Simulation summary

With PET-OMat-S (machine-learned potential), we obtain for a sheet of WMoS₂Se₂ a formation enthalpy of -0.74 eV/atom.
With DFT (PBE), we obtain for CoSi (Fm3̄m, no. 225) an electronic density of states near the Fermi level (within about 0.2 eV) of 0.772 states/eV per atom and a relative energy E_rel (reference: P213 structure) of 703.7 meV atom⁻¹.
Calculations on Mg₂CdZn₃O₆ (R3, no. 146) (+2.4% uniaxial strain along [0001], other dimensions held) with HSE03 yield a theoretical VBM–CBM gap of 2.61 eV.
With rev-vdW-DF2, we obtain for Na₄H₃F (Pm3̄m, no. 221) a hole conductivity effective mass (directional harmonic mean) of 1.488 mₑ.
Calculations on a sheet of C (+1.2% uniaxial strain in its plane, at right angles to a shortest lattice vector) with DFT (PBEsol) (remark: without LO-TO splitting) yield a top zone-centre optical mode of 1567 cm-1.
With DFT-LDA, we obtain for Cu (Fm3̄m, no. 225) a bulk modulus B of 189 GPa. When it is measured, the bulk modulus is 137 GPa (fcc, 298 K).
With DFT-LDA, we obtain for Mg₂ZnS₂Se (Cm, no. 8) a mean atomic volume of 21.9 Å³/atom.
With r2SCAN meta-GGA, we obtain for CoPd₂Si₆ (I4/mmm, no. 139) (on the lattice of CoNi2Si6) an electronic density of states near the Fermi level (within about 0.2 eV) of 0.102 states/eV per atom.
With DFT (PBE), we obtain for Zr4Co7Ge6 (Im-3m) (+1% uniaxial strain along [001]) a mean atomic volume of 14.4 Å³/atom.
With DFT (PBE), we obtain for NaNbOH₃ (P1̄, no. 2) (at 6 GPa) an electronic density of states near the Fermi level (within about 0.4 eV) of 0.229 states/eV per atom.
With HSE03, we obtain for Cu₂FeSnS₄ (Fmm2, no. 42) a maximum local spin moment of 3.403 μB.
Calculations on PbCdSe₂ (R3̄m, no. 166) with DFT (PBEsol) yield a mean atomic volume of 25.2 Å³/atom.